{"compound": "RbLaSe₂(0001) on top of cubic BN(111)B, lattice match 2", "method": "r2SCAN+rVV10", "shortest interatomic distance across the interface [Å]": 3.01, "interface dipole [eV]": -4.20}